The (110) facet of Ga$_{2}$GeTe (I-42d, No. 122) (8.4 Å slab) was studied in r2SCAN meta-GGA, where its calculated band-gap energy equals 0.88 eV.